First-principles data

* Sn3SSeTe in P3m1: DFT (PBEsol) atomic volume 26.8 Å³/atom
* NaLiNb2S6 in R3: HSE03 calculated band gap Eg 1.34 eV
* ruthenium, +1.5% isotropic strain within the (10-10) plane: DFT (PBE) c lattice constant 4.359 angstrom, crystal density 11.95 g/cm^3, mean distance to the closest neighbouring atom 2.685 angstrom, shortest bond length from Ru to its first coordination sphere 2.685 angstrom, longest Ru–neighbour distance in the first coordination sphere 2.760 angstrom, strain along the (10-10) plane normal -0.915 %; vs experiment: unstrained Ru (P63/mmc): a = 2.704, c = 4.281 Å (293 K); unstrained Ru (hcp, P63/mmc): density = 12.2 g/cm³ (293 K)
* Pb2BiTaO6 in P4/mmm: DFT (PBE) DOS near EF (about ±0.2 eV) 0.173 states/eV per atom
* InAl3P2As2 in Pm, +2.4% isotropic strain within the (001) plane: MS2 harmonic mean of the directional hole effective masses 0.246 m_0
* GaAlNAs in P3m1: SevenNet-l3i5 (machine-learned potential) formation energy from the elements -0.31 eV/atom
* SnSiGe2 in I-42d: r2SCAN meta-GGA (remark: without LO-TO splitting) maximum zone-center phonon frequency (no LO-TO splitting) 394 1/cm
* Sr2AgInO4 in P4/mmm, constrained to the Ba2AgInO4 lattice: DFT (PBE) (remark: doubtful) mean electronic dielectric constant ε∞ 4.521, long-wavelength index of refraction (isotropic average) 2.126
* SnGe in R-3m, +1.5% uniaxial strain parallel to [11-20]: DFT (PBE) DOS near EF (about ±0.2 eV) 0.060 states/eV per atom, energy difference ΔE with respect to the unstrained lattice 1.377 meV atom⁻¹, σ (uniaxial, tension positive) 1.044 GPa
* CsAgO in I4/mmm: HSE06@PBE calculated band gap Eg 2.94 eV
* silica in C2/c, -0.75% uniaxial strain parallel to [100]: Tersoff (force field) energy difference ΔE with respect to the unstrained lattice 0.194 meV atom⁻¹, σ (uniaxial, tension positive) -0.508 GPa
* CdTiN2 in R-3m, (0001) in-plane biaxial strain of +1.6%, no out-of-plane cell relaxation: DFT (PBE) calculated band gap Eg 0.87 eV
* LiInPCl in R3m: GW (G0W0@PBE) calculated band gap Eg 1.71 eV
* Zr2V3Mn in R-3m: MACE-MPA-0 (machine-learned potential) (remark: without LO-TO splitting) maximum zone-center phonon frequency (no LO-TO splitting) 200 1/cm
* Zn2HfSnO6 in R3: DFT (PBE) calculated direct gap Eg,dir 2.420 eV
* GaAlInP3 in P3m1, P3m1 order with 50% unlike pairs: DFT (PBEsol) atomic volume 21.9 Å³/atom